First-principles data

Pr2ScPt2 (space group R-3) | r²SCAN (remark: 4f moments left out) | net spin moment 0.00 μB/atom
SmNi2Si2 (space group I4/mmm) | GGA-PBEsol (remark: 4f moments left out) | net spin moment 0.00 μB/atom
Ba3Pt2 (space group R-3) | r²SCAN | net spin moment 0.00 μB/atom
CaBeO2 (space group I-42d) | r2SCAN+rVV10 | net spin moment 0.00 μB/atom
ordered Zr0.5Ti0.5Co (space group Fm-3m) | r²SCAN | net spin moment 0.46 μB/atom
TaAu2 (space group P4/nmm) | r²SCAN | net spin moment 0.00 μB/atom
NaSbF4 (space group Cmm2) | r²SCAN | net spin moment 0.00 μB/atom
Y2RuPd (space group Fm-3m) | GGA-PBE | net spin moment 0.00 μB/atom
SrEuO2 (space group R-3m) | r²SCAN (remark: the magnetic order is undecided) | net spin moment 1.75 μB/atom
Na3B7O12 (space group I-43d) | r²SCAN | net spin moment 0.00 μB/atom
cotunnite hafnia (space group Pnma) | r²SCAN | net spin moment 0.00 μB/atom
Li2SrGe (space group Pmmn) | GGA-PBE | net spin moment 0.00 μB/atom
CaNi3Cu2 (space group P6/mmm) | r²SCAN (remark: the magnetic order is undecided) | net spin moment 0.10 μB/atom
Dy6Cu16Al7 (space group Fm-3m) | r²SCAN (remark: 4f moments left out) | net spin moment 0.00 μB/atom
LiScTiO4 (space group P4122) | r²SCAN | net spin moment 0.00 μB/atom
Sc2Ir3Si5 (space group C2/c) | r²SCAN | net spin moment 0.00 μB/atom
BaPTe3 (space group P21/c) | r2SCAN+rVV10 | net spin moment 0.00 μB/atom
thorium tungstate (ThW2O8) (space group P-3m1) | rev-vdW-DF2 | net spin moment 0.00 μB/atom
Y2ThTe3 (space group P-6m2) | r2SCAN+rVV10 | net spin moment 0.04 μB/atom
Na7Lu8AuS16 (space group P2) | r²SCAN | net spin moment 0.00 μB/atom
Ti2CuN (space group P63/mmc) | r²SCAN | net spin moment 0.00 μB/atom
CsTiPt5Pb2 (space group P4/mmm) | r2SCAN+rVV10 | net spin moment 0.00 μB/atom
KCu2Si (space group P63/mmc) | r²SCAN | net spin moment 0.00 μB/atom
Ga2S3 (space group I-4m2) | HSE06+D3 | net spin moment 0.00 μB/atom